Simulation summary

compound  space group  case  method  remark  result
delafossite PtCoO2  -  Fuchs–Sondheimer p = 0, no grain-boundary scattering, averaged over orientations  r2SCAN + a Boltzmann size-effect model  not checked against measurements; its bulk resistivity comes from a calculation that missed its lab check  film resistivity ρ at t = 5 nm, T = 295 K 17600 micro-ohm cm; film resistivity ρ at t = 10 nm, T = 295 K 10000 micro-ohm cm; film resistivity ρ at t = 20 nm, T = 295 K 6080 micro-ohm cm; film resistivity ρ at t = 50 nm, T = 295 K 3540 micro-ohm cm
tetragonal MoB  -  single-crystalline, (001) top surface, I ∥ [100], specularity parameter p = 0 at all surfaces  r2SCAN + a Boltzmann size-effect model  not checked against measurements; its bulk resistivity comes from a calculation that missed its lab check  film resistivity ρ at t = 5 nm, T = 295 K 19.0 micro-ohm cm; film resistivity ρ at t = 10 nm, T = 295 K 15.6 micro-ohm cm; film resistivity ρ at t = 20 nm, T = 295 K 13.7 micro-ohm cm
MoPt2-type Pt2W  -  Fuchs–Sondheimer p = 0, no grain-boundary scattering, averaged over orientations  RPBE + a Boltzmann size-effect model  not checked against measurements; its bulk resistivity comes from a calculation that missed its lab check  film resistivity ρ at t = 5 nm, T = 295 K 37.5 micro-ohm cm; film resistivity ρ at t = 10 nm, T = 295 K 30.7 micro-ohm cm; film resistivity ρ at t = 20 nm, T = 295 K 27.1 micro-ohm cm; film resistivity ρ at t = 50 nm, T = 295 K 25.1 micro-ohm cm
Lu-Ni-Al compound Lu2Ni2Al  Immm  single-crystalline, (010) top surface, I ∥ [100], specularity parameter p = 0 at all surfaces  r2SCAN + a Boltzmann size-effect model  not checked against measurements; its bulk resistivity comes from a calculation that missed its lab check  film resistivity ρ at t = 5 nm, T = 295 K 15.1 micro-ohm cm; film resistivity ρ at t = 10 nm, T = 295 K 12.9 micro-ohm cm; film resistivity ρ at t = 20 nm, T = 295 K 11.7 micro-ohm cm